First-principles data

| Compound | Theory | d_min(adatom–Co) at the lowest-energy adsorption site [Å] | Height h at the preferred adsorption site, above the top atom of the clean surface [Å] | Bader partial charge at the energetically preferred site [e] | abs(μ_spin) on the adatom (Hirshfeld, lowest site) [Bohr magnetons] | hcp versus fcc hollow energy difference, hcp minus fcc [eV] |
|---|---|---|---|---|---|---|
| a single F adatom on Co(0001) | RPBE | 2.10 | 1.52 | -0.70 | 0.11 | -0.091 |